Calculated properties

Crystal & Symmetry & System & Method & Remark & Result \\
\hline
ordered Rb₀.₅Na₂.₅As & No. 71 & neutral Rb vacancy, cell size N_atoms = 32 & r2SCAN meta-GGA & doubtful: the moment doesn't fit the electron count, so bands are partly filled on this k-mesh & total magnetization of the cell 0.791 μ_B; largest local magnetic moment (spin contribution) 0.070 μ_B \\
MgRhF₆ & No. 148 & - & DFT (PBEsol) & - & electronic density of states near the Fermi level (within about 0.4 eV) 0.623 states/eV per atom; spin polarization ratio near the Fermi energy -58.32 %; largest local magnetic moment (spin contribution) 0.574 μ_B \\